- TiOs₃Be₈ in P3m1: r2SCAN interband contribution to ε2 at 0.5 eV 82, interband contribution to ε2 at 0.75 eV 35, interband contribution to ε2 at 1 eV 32, interband contribution to ε2 at 1.25 eV 29, interband contribution to ε2 at 1.5 eV 24, interband contribution to ε2 at 2 eV 24
- Y₂Pt₄Al₃ in Cmce: r2SCAN interband contribution to ε2 at 0.5 eV 62, interband contribution to ε2 at 0.75 eV 57, interband contribution to ε2 at 1 eV 38, interband contribution to ε2 at 1.25 eV 28, interband contribution to ε2 at 1.5 eV 22, interband contribution to ε2 at 2 eV 17